Computed values

CoCu2Al4 (Cm) by PBEsol => atomic volume 13.2 Å^3/atom
MnFe2Ni (P4mm) by PET-OMat-S (machine-learned potential) => atomic volume 10.8 Å^3/atom
Ag3Cl5 (C2/m) by r2SCAN => atomic volume 24.2 Å^3/atom
Sr3YAu4Al4 (Pm) by PBEsol => atomic volume 22.3 Å^3/atom